Calculated properties

At the r2SCAN level, BiDyRh (P-62m) shows a field gradient Vzz (Bi) of 20.6 ×10²¹ V/m², a field gradient's asymmetry (Bi) of 0.78, a quadrupole coupling size (Bi) of 210 MHz and a highest NQR line (Bi) of 33.2 MHz. At the r2SCAN level, H₆LuNaRu (F-43m) shows an energy above hull of 0.0 meV/atom, a cohesive energy of 3.42 eV/atom and a density of 6.21 g/cm³.